Calculated properties

cassiterite (O2Sn), Ga-on-Sn substitution, charge +1, spin 1, about C2v symmetry, nucleus: Sn with 6 O at 2.02 to 2.19 Å, 2.19 Å from the atom with the most spin, mean of 2 alike by DD-PBE0 on HSE06 geometries (remark: the isotropic part lacks core polarization) → isotropic ¹¹⁹Sn hyperfine coupling a 55.9 MHz, axial ¹¹⁹Sn hyperfine coupling b (A∥ = a + 2b) 3.00 MHz